At the r2SCAN with HSE06 band edges level, $\mathrm{Ni_{Ga}}$ in luzonite-type Ga$_{0.75}$Al$_{0.25}$As (an ordered alloy, in the growth that favours it most, with chemical potentials relative to the elements of -0.36 eV for Ni and -0.67 eV for Ga) (remark: not converged with the cell's size; not checked against measurements) shows a formation energy at the VBM for charge state +1 of 1.78 eV. At the RPBE//rev-vdW-DF2 level, the reaction Ru(acac)2(CO)2* → Ru(acac)(CO)2* + acac* on Ru(10-15) precovered with 5.9 O per nm² (1.69 nm² cell, acac: acetylacetonate) (remark: the layer rearranges into a higher form than its reference, and a lower one may exist; the search may have missed a lower arrangement of the layer; DFT didn't follow the whole path) shows a transition-state energy relative to the gas-phase reactant of 2.70 eV. According to LAK on r2SCAN geometries, an O atom (bonded to 1 Ga and 3 Zn; 3.55 Å from the defect) at an O vacancy with one H 4.2 Å away (charge -1; as H on metal; the missing O was bonded to 2 In and 2 Ga; the metals nearest to the vacant site are In at 1.6 Å, Zn at 1.8 Å, Ga at 1.9 Å, Ga at 3.1 Å and Ga at 3.6 Å) in a-InGaZnO (In:Ga:Zn = 2:3:1) (remark: such values missed their lab check; a learned potential made the glass; it may ionize in a larger cell; metals trap two of the electrons, and in HSE06 such forms are almost never as stable as charge +1) has a ¹⁷O C_Q of -1.63 MHz. At the harmonic transition-state theory on RPBE//rev-vdW-DF2 level, the surface reaction H$_{2}$(a) → 2 H(a) on iridium (211) precovered with 2.2 hfac per square nanometre (1.82 nm² cell, hfac: hexafluoroacetylacetonate) (remark: it may split as it lands; the saddle is mainly another motion than the bond's breaking) shows a base-10 logarithm of the forward reaction rate constant in s⁻¹ at 200 °C of 11.2, a base-10 logarithm of the forward reaction rate constant in s⁻¹ at 300 °C of 11.5 and a base-10 logarithm of the forward reaction rate constant in s⁻¹ at 400 °C of 11.8. At the r²SCAN level, an extra Ni atom in organosilicate glass (SiCOH) with one methyl group to each Si (charge +1, mean over cells' lowest sites) (remark: this method missed its lab check; the glass is a bond-switching model) shows a nearest-neighbor distance of Ni of 1.95 Å. At the RPBE//rev-vdW-DF2 level, Mo(NH$_{2}$)(CO)$_{5}$_ads → Mo(NH$_{2}$)(CO)$_{4}$_ads + CO_ads on Mo$_{2}$N(001) (β phase, Mo/N surface termination) (remark: only an estimate, as no saddle converged) shows an E$_{TS}$ − E$_{IS}$, with the adsorbed reactant as initial state of 0.13 eV. At the r2SCAN on r2SCAN+rVV10 geometries level, an isolated slab with 6 metal-atom layers built from bulk P21/c ZrO$_{2}$ in the ($\bar{1}$11) orientation (with 2 H2O taken up on each face, doped with 2 La for Zr and 1 O vacancy per 44 Å² cell, dopants in the outermost cation layer) (remark: not checked against measurements; includes a lasting rearrangement of the host; sensitive to the arrangement of H) shows a ΔE$_{vac}$(doped) − ΔE$_{vac}$(undoped) with ΔE$_{vac}$ taken as dopant-side face minus far face of -0.34 eV. According to r2SCAN on HSE06 geometries, a nearest-neighbor $\mathrm{Y_{Zr}}$–$\mathrm{Y_{Zr}}$ pair in baddeleyite (O$_{2}$Zr) (charge -1, spin 1/2, about C1 symmetry, nucleus: Y with 7 O at 2.18 to 2.32 Å, part of the defect, 2.27 Å from the atom with the most spin) (remark: this charge is never the stable one) has a ∫(ρ↑ − ρ↓) dV over the atom's Voronoi cell of -0.006 electrons. At the BEEF-vdW on rev-vdW-DF2 geometries level, an ordered monolayer of the alcohol C4H10O (R-OH → RO* + H*, R = butyl, H* on a surface anion) on uncoated beta-Ga$_{2}$O$_{3}$(010) (4.37 molecules per nm², 3 per cell) (remark: this kind of calculation missed its lab check; such changes were mostly too negative; includes a rearrangement of the surface) shows a WF shift vs. uncoated substrate (flat-band vacuum-level step) of -1.21 eV. At the r²SCAN level, an O atom (bonded to 1 In and 2 Ga; 2.66 Å from the defect) at an O vacancy holding one H (charge +1; as H on metal; the missing O was bonded to 1 In, 1 Ga and 2 Zn; nearest metals In at 2.0 Å, Zn at 2.1 Å, Zn at 2.3 Å, Ga at 2.5 Å and In at 3.6 Å) in a-InGaZnO (In:Ga:Zn = 3:2:1) (remark: such values missed their lab check; a learned potential made the glass; includes a lasting rearrangement of the glass; the sign means little, as η is near 1) shows a ¹⁷O C_Q of 4.91 MHz and an EFG asymmetry parameter η of 0.98. According to ωB97X-V, the product complex of the gas-phase ligand exchange WHBr4 + AlH3 → WH2Br3 + AlH2Br (doublet) has a Hirshfeld fragment charge (first reactant) of -0.11 e and a net unpaired spin population on the atoms from the first reactant of 0.98. According to harmonic transition-state theory on r2SCAN+rVV10//rev-vdW-DF2, the surface reaction Al(dmap)I2* -> AlI$_{2}$* + dmap* over the Al-terminated (100) surface of NiAl (dmap: 1-dimethylamino-2-propoxide) (remark: the same calculation in rev-vdW-DF2 missed its lab check on barriers; close to its periodic image, so may depend on the cell's size) has a base-10 logarithm of the forward reaction rate constant in s⁻¹ at 200 °C of 4.8, a base-10 logarithm of the forward reaction rate constant in s⁻¹ at 300 °C of 6.3, a base-10 logarithm of the forward reaction rate constant in s⁻¹ at 400 °C of 7.3 and a common logarithm of the reaction probability per molecule striking the surface from the gas at 300 °C of 0.0.